the transition state of the gas-phase silylation Ni(acac)2 + SiH2Cl2 → Ni(SiHCl2)(acac) + Hacac, triplet path; Hacac: acetylacetone (enol), acac: acetylacetonate by ωB97X-D3(BJ) → breaking Ni–O bond length 1.98 angstrom, Mayer bond order (MBO) of the Ni–O bond being broken 0.72, breaking H–Si bond length 1.86 angstrom, Mayer bond order (MBO) of the H–Si bond being broken 0.36, forming Ni–Si bond length 2.49 angstrom, MBO of the forming Ni–Si bond 0.55